First-principles data

Q: What does DFT-PBEsol give for W3S2Te2Se2 (No. 44) (remark: doubtful: it includes the strain energy of another functional's geometry)?
A: The enthalpy of mixing ΔH_mix from the P-6m2 end members W3S2Se4 and W3S2Te4 is -1.694 meV atom⁻¹.